Computed values

Calculations on the band of the O-H stretch of hydrogen-bonded OH bonded to Si (the higher in wavenumber of 2 such; one mode per cell) at the reacting site before the step Ta-O-H* + HfCl4 → Ta-O-HfCl3* + HCl (earlier: TaCl5 binds at O-H and loses Cl as HCl, then H2O replaces the grafted group's Cl with OH, releasing HCl (four times)) on alpha-cristobalite SiO2 (101) surface carrying 4.9 × 10¹⁴ single silanols/cm² (lateral cell size 1.6 nm²) with PBEsol (remark: not checked against measurements; rough, from few k-points) yield an integrated IR absorption intensity per cell, summed over both in-plane polarisations of 790 km/mol.